Calculated properties

With HSE06 on r²SCAN+rVV10 geometries, we obtain for a 4-layer stack of InSe in AbbA CaaC AbbA BaaB stacking (sites lettered from the bottom, anions in capitals) (remark: not checked against measurements) a wavefunction weight on layer 1 from the bottom at the conduction band edge E_c of 19 %, a wavefunction weight on layer 2 from the bottom at the conduction band edge E_c of 30 %, a wavefunction weight on layer 3 from the bottom at the conduction band edge E_c of 32 % and a wavefunction weight on layer 4 from the bottom at the conduction band edge E_c of 20 %.
With r²SCAN+rVV10, we obtain for a 4-layer stack of WSe2 in AbA BcB CaC AcA stacking (sites lettered from the bottom, anions in capitals) (remark: not checked against measurements) a wavefunction weight on layer 1 from the bottom at the conduction band edge E_c of 24 %, a wavefunction weight on layer 2 from the bottom at the conduction band edge E_c of 38 %, a wavefunction weight on layer 3 from the bottom at the conduction band edge E_c of 27 % and a wavefunction weight on layer 4 from the bottom at the conduction band edge E_c of 11 %.
With HSE06 on r²SCAN+rVV10 geometries, we obtain for a 4-layer stack of MoS2 in AbA CaC AcA CaC stacking (sites lettered from the bottom, anions in capitals) (remark: not checked against measurements) a wavefunction weight on layer 1 from the bottom at the conduction band edge E_c of 0.00 %, a wavefunction weight on layer 2 from the bottom at the conduction band edge E_c of 50 %, a wavefunction weight on layer 3 from the bottom at the conduction band edge E_c of 50 % and a wavefunction weight on layer 4 from the bottom at the conduction band edge E_c of 0.00 %.